When an ordered Hf₀.₅Zr₀.₅(202̄1) slab [P6̄m2, no. 187] is calculated with r2SCAN, the specific surface energy is 2.2 J m⁻².